Calculations on C on Si's site near the interface of nitrided SiO2 on the polar faces of 4H-SiC (5.8 Å into the 4H-SiC from interface 1, the Si face, (0001), of 4H-SiC against nitrided SiO2, at a site bonded to 4 C) with HSE (remark: one site in one model; this method missed its lab check) yield an isotropic hyperfine constant a_iso for C-13 on the atom carrying the most spin, charge state +1 of 83.4 MHz.